formula & symmetry & method & result \\
\hline
monoclinic Li$_{2}$CaNpF$_{8}$ & C2, no. 5 & r2SCAN+U & net spin moment 0.25 μB/atom \\
BaCu2In5 & Immm & r2SCAN & imaginary part of the dielectric constant due to interband transitions at 3 eV 12; imaginary part of the dielectric constant due to interband transitions at 5 eV 4.7 \\